First-principles data

When the band of the symmetric W-F stretch of F bonded to Ru and W (one mode per cell) at the reacting site after the step WF5* → WF4* + F* (earlier: WF6 dissociates at its bond to F) on bare Ru(0001) surface (1.0 nm² cell) is calculated with r2SCAN+rVV10 (remark: the product may have lower forms), the mean bond distance of the stretching bonds is 1.936 Å and the Cartesian force constant of the bonded pair projected onto the bond axis is 15.7 eV/Å².
We ran rev-vdW-DF2 on the band of the antisymmetric C-H stretch of CH3 bonded to O (2 modes per cell) at the reacting site before the step OMe* → O* + CH3* (earlier: OMe is adsorbed alone) on bare Mo(110) surface (1.1 nm² cell) and found that its mean bond distance of the stretching bonds is 1.101 Å.
When the band of the antisymmetric C-H stretch of CH3 bonded to Si (2 modes per cell) at the reacting site after the step SiH3CH3(g) → SiH2CH3* + H* (at the two atoms of one dimer (bare Si and bare Si)) on clean Si0.25Ge0.75(001)-2×1 (2.5 nm² cell) is calculated with r2SCAN+rVV10 (remark: the product may have lower forms), the mean bond distance of the stretching bonds is 1.094 Å and the Cartesian force constant of the bonded pair projected onto the bond axis is 30.2 eV/Å².
When the band of the Si-H stretch of SiH bonded to three Ge (one mode per cell) at the reacting site before the step Si-H* + Hf(NEtMe)4 → Si-Hf(NEtMe)3* + HNEtMe on Si0.5Ge0.5(100)-(2×1) with the single dangling bond of every dimer atom passivated by H (1.2 nm² cell) is calculated with rev-vdW-DF2 (remark: one random arrangement of the alloy), the mean bond distance of the stretching bonds is 1.505 Å.
When the band of the O-H stretch of hydrogen-bonded OH bonded to Si (one mode per cell) at the reacting site before the step O-Ru(EtCp)* + N2H4 → O-Ru(NHNH2)* + EtCpH (earlier: Ru(EtCp)(dmpd) binds at O-H and loses dmpd as Hdmpd; dmpd = 2,4-dimethylpentadienyl) on α-cristobalite SiO2(101) with 4.9 single silanols per nm² (1.6 nm² cell) is calculated with rev-vdW-DF2, the mean bond distance of the stretching bonds is 0.990 Å.
When the band of the Mo-O stretch of O bonded to Mo (one mode per cell) at the reacting site after the step MoO2Cl2 → MoO2Cl* + Cl* on bare monoclinic WO3 (001) slab (1.1 nm² cell) is calculated with DFT-PBEsol (remark: the product may have lower forms), the mean bond distance of the stretching bonds is 1.677 Å.
We ran DFT-PBEsol on the band of the antisymmetric B-H stretch of BH2 bonded to two Ge (one mode per cell) at the reacting site after the step B2H6(g) → BH3* + BH3(g) (at the two atoms of one dimer (bare Ge and bare Ge)) on otherwise H-covered Ge(001)-2×1 (2.6 nm² cell) (remark: the product may have lower forms) and found that its mean bond distance of the stretching bonds is 1.208 Å.
We ran DFT-PBEsol on the band of the antisymmetric C-H stretch of CH3 bonded to Al (2 modes per cell) at the reacting site after the step AlMe3 → AlMe2* + Me* on bare Rh(111) surface (1.0 nm² cell) (remark: the product may have lower forms) and found that its mean bond distance of the stretching bonds is 1.103 Å.
We ran rev-vdW-DF2 on the band of the Hf-O stretch of OH bonded to Hf and two La (mixed with the skeletal bend at La bonded to eight O; bend of OH bonded to three La; one mode per cell) at the reacting site before the step O-H* + O-HfCl3* → (O)2HfCl2* + HCl (earlier: HfCl4 binds at O-H and loses Cl as HCl) on hydroxylated hexagonal La2O3(0001) surface with 10.0 OH/nm² (1.2 nm² cell) (remark: one of several forms of this termination) and found that its mean bond distance of the stretching bonds is 2.114 Å.
We ran rev-vdW-DF2 on the band of the antisymmetric C-H stretch of CH3 bonded to Al (2 modes per cell) at the reacting site after the step AlMe2* → AlMe* + Me* (earlier: AlMe3 monomer dissociates at its bond to Me) on uncovered amorphous InGaZnO4 (1.2 nm² cell) (remark: one small patch, and a learned potential made the glass; the product may have lower forms) and found that its mean bond distance of the stretching bonds is 1.103 Å.
We ran rev-vdW-DF2 on the band of the S-H stretch of weakly hydrogen-bonded SH2 bonded to Zn (the lower in wavenumber of 2 such; one mode per cell) at the reacting site before the step S-H* + MoO2Cl2 → S-MoO2Cl* + HCl on zinc-blende ZnS(110), with one H2S for each top Zn, a third of them split into SH and H (1.2 nm² cell) and found that its mean bond distance of the stretching bonds is 1.383 Å.
We ran rev-vdW-DF2 on the band of the O-H stretch of OH bonded to Hf (one mode per cell) at the reacting site before the step O-H* + O-Hf(OH)3* → (O)2Hf(OH)2* + H2O (earlier: HfCl4 binds at O-H and loses Cl as HCl, then H2O replaces the grafted group's Cl with OH, releasing HCl (three times)) on hydroxylated (-111)-oriented monoclinic HfO2 surface with 2.3 × 10¹⁴ terminal and 2.3 × 10¹⁴ bridging OH per cm² (1.3 nm² cell) and found that its mean bond distance of the stretching bonds is 0.963 Å.
When the band of the N-C stretch of CH3 bonded to N (mixed with the N-C stretch of CH2 bonded to C and N; C-C stretch of CH3 bonded to C; the higher in wavenumber of 2 such; one mode per cell) at the reacting site before the step N-Hf(NH2)(NEtMe)2* + NH3 → N-Hf(NH2)2(NEtMe)* + HNEtMe (earlier: Hf(NEtMe)4 binds at N-H and loses NEtMe as HNEtMe, then NH3 replaces the grafted group's NEtMe with NH2, releasing HNEtMe) on β-Si3N4(0001) with 6.0 NH2 and 6.0 NH per nm² (1.5 nm² cell) is calculated with rev-vdW-DF2, the mean bond distance of the stretching bonds is 1.456 Å.
We ran DFT-PBEsol on the band of the symmetric C-H stretch of CH3 bonded to Ir (one mode per cell) at the reacting site before the step Me* + H* → CH4 (earlier: CH4 dissociates at a bond to H) on bare Ir(111) (1.0 nm² cell) and found that its mean bond distance of the stretching bonds is 1.101 Å.
When the band of the Hf-N stretch of N bonded to two C and Hf (mixed with the rock of CH3 bonded to N; rock of CH3 bonded to C; one mode per cell) at the reacting site after the step N-H* + Hf(NEtMe)4 → N-Hf(NEtMe)3* + HNEtMe on AlN(10-10) with all Al on-top sites singly occupied by NH2 and all N on-top sites by H (0.9 nm² cell) is calculated with rev-vdW-DF2 (remark: the product may have lower forms), the mean bond distance of the stretching bonds is 2.105 Å.
We ran rev-vdW-DF2 on the band of the O-H stretch of weakly hydrogen-bonded OH bonded to two Al (3 modes per cell) at the reacting site after the step O-H* + HfI4 → O-HfI3* + HI on surface-hydroxylated α-Al2O3(0001) with bridge-bonded OH at an areal density of 15.3 nm⁻² (1.4 nm² cell) (remark: the product may have lower forms) and found that its mean bond distance of the stretching bonds is 0.974 Å.
When the band of the Mo-Cl stretch of Cl bonded to two Co and Mo (one mode per cell) at the reacting site after the step MoCl5 → MoCl4* + Cl* on bare Co(0001) surface (0.8 nm² cell) is calculated with rev-vdW-DF2 (remark: the product may have lower forms), the mean bond distance of the stretching bonds is 2.404 Å.
When the band of the C-C stretch of CH3 bonded to C (mixed with the N-C stretch of CH2 bonded to C and N; the 3rd highest in wavenumber of 3 such; 2 modes per cell) at the reacting site after the step Hf(NEtMe)4 → Hf(NEtMe)3* + NEtMe* on clean p(2×2)-reconstructed Si(100) surface with asymmetric dimers (1.2 nm² cell) is calculated with r2SCAN+rVV10 (remark: the product may have lower forms), the mean bond distance of the stretching bonds is 1.522 Å, the Cartesian force constant of the bonded pair projected onto the bond axis is 17.9 eV/Å² and the relative weight of the specified vibration in the band is 30 %.
When the band of the N-H stretch of weakly hydrogen-bonded NH bonded to three Ti (4 modes per cell) at the reacting site after the step N-H* + MoO2Cl2 → N-MoO2Cl* + HCl on TiN(111) terminated by a full monolayer of NH on the next-layer N sites (0.9 nm² cell) is calculated with r2SCAN+rVV10 (remark: an idealized termination; the product may have lower forms), the mean bond distance of the stretching bonds is 1.018 Å, the Cartesian force constant of the bonded pair projected onto the bond axis is 40.6 eV/Å² and the H-bond distance from H to the acceptor Cl or O is 2.41 Å.